At the r2SCAN level, LaNiIrGa2 (#119) shows a width of the hyperbolic region of 0.00 eV and a ⟨ε_2^inter⟩ (800–2500 nm) of 36.
At the r2SCAN level, Sc2CoAgSn2 (#156) shows a ΔE_f of -0.4 eV/atom.
At the r2SCAN level, Pd5AuIn6 (Cmmm) shows a nearest-neighbour bond length d(Pd–In) of 2.78 Å and a nearest-neighbour bond length d(Au–In) of 2.85 Å.
At the r²SCAN+U level, In2CrVO6 (R3) shows a valence band effective density of states N_v at 300 K of 1.3e+21 per cm³, a splitting between the top valence band and the next same-spin band of 0.00 eV and an absolute VBM↑–VBM↓ separation of 1.95 eV.